Na3SbCo2O6 (C2/m), spins 120° spiral | PBEsol | mean distance to the nearest neighbour: 2.114 Å
Ca2Cu6P5 (I4/mmm, tetragonal), under biaxial strain of -2.4% in the (001) plane, other dimensions fixed | r²SCAN | mean distance to the nearest neighbour: 2.395 Å | shortest distance from P to its first shell of neighbours: 2.219 Å | longest distance from P to its first shell of neighbours: 2.351 Å
VB2 (R-3m), on the lattice of CrB2 | r²SCAN | mean distance to the nearest neighbour: 1.840 Å | mean distance from the V site to its 10 nearest neighbours: 2.194 Å
LiMgIr4Sn4 (Pmm2, orthorhombic), under biaxial strain of +1.5% in the (001) plane, other dimensions fixed | r²SCAN | mean distance to the nearest neighbour: 2.694 Å | shortest distance from Mg to its first shell of neighbours: 2.771 Å | longest distance from Mg to its first shell of neighbours: 3.265 Å
AgIn2LaBi2 (P-3m1, trigonal), keeping the AgLi2LaBi2 lattice | PBEsol | mean distance to the nearest neighbour: 2.938 Å | mean distance from the In site to its 7 nearest neighbours: 2.965 Å
Tl6WO12 (R-3, rhombohedral), +2.25% shear deformation between [11-20] and [0001] | r²SCAN | mean distance to the nearest neighbour: 2.056 Å | shortest distance from O to its first shell of neighbours: 1.926 Å | longest distance from O to its first shell of neighbours: 2.415 Å
Mg2CoZn3 (R-3m), +3.6% shear strain between [11-20] and [1-100] | r²SCAN | mean distance to the nearest neighbour: 2.609 Å | shortest distance from Co to its first shell of neighbours: 2.487 Å | longest distance from Co to its first shell of neighbours: 2.513 Å
Cd3MgS2Se2 (Cmmm, orthorhombic), +1% [010] uniaxial strain, lateral dimensions fixed | r²SCAN | mean distance to the nearest neighbour: 2.745 Å | shortest distance from Mg to its first shell of neighbours: 2.700 Å | longest distance from Mg to its first shell of neighbours: 2.790 Å
KVSe2 (P63/mmc, hexagonal), keeping the KNbSe2 lattice | r²SCAN | mean distance to the nearest neighbour: 2.757 Å | mean distance from the V site to its 6 nearest neighbours: 2.580 Å
CdZn2O3 (P3m1), +2.25% biaxial strain in the (10-10) plane, other dimensions held | r²SCAN | mean distance to the nearest neighbour: 2.040 Å | shortest distance from Cd to its first shell of neighbours: 2.184 Å | longest distance from Cd to its first shell of neighbours: 2.248 Å
CuCrO4 (Cmcm, orthorhombic), uniaxially strained by -0.8% along [100] | r²SCAN | mean distance to the nearest neighbour: 1.710 Å | shortest distance from O to its first shell of neighbours: 1.642 Å | longest distance from O to its first shell of neighbours: 1.697 Å | mean transverse strain: 0.343 %
Mo4RhPt (F-43m, cubic), keeping the Cr4RhPt lattice | r²SCAN | mean distance to the nearest neighbour: 2.487 Å | mean distance from the Mo site to its 6 nearest neighbours: 2.353 Å
Ti2MnFeIr2Al2 (P-4m2), on the lattice of Hf2MnFeIr2Al2 | PBEsol | mean distance to the nearest neighbour: 2.651 Å | mean distance from the Ti site to its 8 nearest neighbours: 2.655 Å
hcp Cu, under biaxial strain of +4.5% in the (0001) plane, other dimensions fixed | r²SCAN | mean distance to the nearest neighbour: 2.571 Å | shortest distance from Cu to its first shell of neighbours: 2.571 Å | longest distance from Cu to its first shell of neighbours: 2.648 Å
ScAsSeTe2 (R-3m, rhombohedral), keeping the ScSbSeTe2 lattice | r2SCAN+D3(BJ) | mean distance to the nearest neighbour: 2.848 Å | mean distance from the As site to its 6 nearest neighbours: 2.854 Å
Cd7Sn2 (P-31m, trigonal), keeping the In7Sn2 lattice | r²SCAN | mean distance to the nearest neighbour: 3.260 Å | mean distance from the Cd site to its 12 nearest neighbours: 3.347 Å
MoTaS4 (P-6m2, hexagonal), keeping the MoReS4 lattice | rev-vdW-DF2 | mean distance to the nearest neighbour: 2.426 Å | mean distance from the Ta site to its 6 nearest neighbours: 2.444 Å
Sn2Sb2Te3S2 (Cm, monoclinic), under biaxial strain of -4.5% in the (100) plane, other dimensions fixed | r²SCAN | mean distance to the nearest neighbour: 2.761 Å | shortest distance from Sn to its first shell of neighbours: 2.605 Å | longest distance from Sn to its first shell of neighbours: 3.402 Å
CsTiI3 (P63/mmc), +2% biaxial strain in the (10-10) plane, other dimensions held | PBEsol | mean distance to the nearest neighbour: 3.076 Å | shortest distance from Cs to its first shell of neighbours: 4.004 Å | longest distance from Cs to its first shell of neighbours: 4.180 Å
BaZnSi (P63/mmc, hexagonal), under biaxial strain of +2.4% in the (10-10) plane, other dimensions fixed | r²SCAN | mean distance to the nearest neighbour: 2.862 Å | shortest distance from Si to its first shell of neighbours: 2.516 Å | longest distance from Si to its first shell of neighbours: 2.555 Å
MoTe2F (R-3m, rhombohedral), keeping the CrTe2F lattice | PBEsol | mean distance to the nearest neighbour: 2.327 Å | mean distance from the Mo site to its 6 nearest neighbours: 2.682 Å
NbAu (P4/mmm, tetragonal) | r²SCAN (remark: doubtful: two programs disagree under PBEsol) | mean distance to the nearest neighbour: 2.881 Å
Cs2PbZn2S4 (C2/m, monoclinic), under biaxial strain of +1.6% in the (001) plane, other dimensions fixed | r²SCAN | mean distance to the nearest neighbour: 2.672 Å | shortest distance from Pb to its first shell of neighbours: 2.967 Å | longest distance from Pb to its first shell of neighbours: 3.133 Å
Ni2VPO7 (Cm, monoclinic), up-up-down magnetic order | PBEsol | mean distance to the nearest neighbour: 1.683 Å